* (0 0 1) BaCu₃Se₃ surface [Immm]: DFT-r2SCAN work function 2.15 eV
* NdB6 [Pm-3m], (111) surface: DFT-r2SCAN work function 4.05 eV [lab value: NdB6 (Pm-3m): work function 3.31 eV (thermionic)]
* (1 1 0) Y₅BS₄ surface [I4/m]: DFT-r2SCAN work function 2.43 eV
* (1 0 0) La₄GeTe₃ surface [I4/mmm]: DFT-r2SCAN work function 2.83 eV
* (1 0 0) half-Heusler MgNiSb surface, NM calculation: DFT-r2SCAN work function 4.05 eV
* (0 2 3) Nb₄SiC₂ surface [Cmcm]: DFT-r2SCAN work function 3.75 eV
* (1 0 1̄) Ti₆ON₅ surface [C2/m]: DFT-r2SCAN work function 2.58 eV
* (1 3 1) Sc₄TeS₂ surface [Cmcm]: r2SCAN+rVV10 work function 3.26 eV
* (101̄2) hexagonal magnesium diboride surface: DFT-PBEsol work function 3.56 eV
* (101̄2) V₄SiN₃ surface [P6₃/mmc]: DFT-PBEsol work function 3.88 eV
* (1 0 1) LaCoSb₂ surface [P4/nmm]: DFT-r2SCAN work function 4.28 eV
* (0 1 0) CaNiIn₄ surface [Cmcm], NM calculation: DFT-PBEsol work function 4.09 eV
* Ir3Au2 [R-3m], (01-18) surface: DFT-r2SCAN work function 5.47 eV
* Y3GeN2 [P63/mmc], (21-30) surface: DFT-r2SCAN work function 2.51 eV
* (1 1 0) ErCu₂In surface [Fm3̄m]: DFT-PBEsol work function 3.74 eV
* (0 1 2) NaMg₄Ga surface [Pmma]: DFT-r2SCAN work function 3.50 eV
* (1 1 2) Cu₂TeSe₂ surface [C2/m]: r2SCAN+rVV10 work function 5.00 eV
* (1 2 3) Zr₆MnZn₅ surface [Immm], NM calculation: DFT-r2SCAN work function 4.09 eV
* (101̄0) Fe₃GaGe₂ surface [P6/mmm]: DFT-r2SCAN work function 4.53 eV
* (213̄0) NiAs-type palladium monotelluride surface: DFT-PBEsol work function 4.79 eV
* (101̄1) Sr₂Au₆Ge₃ surface [P6̄2m]: DFT-r2SCAN work function 3.71 eV
* (101̄1) κ-phase Hf₉W₄Co surface, NM calculation: DFT-r2SCAN work function 3.90 eV
* (101̄4) Hf₂Ta₂C₃ surface [R3̄m]: DFT (LDA) work function 3.80 eV
* (0 1 0) RuSn₄ surface [Ccce]: DFT-PBEsol work function 3.83 eV